Calculated properties

Compound, Method, Remark, Electron injection barrier [eV]
Mo(110) on a BaO-terminated BaZrO3(001) substrate, r2SCAN+rVV10 with HSE06 band edges, the interface didn't stay intact, 1.31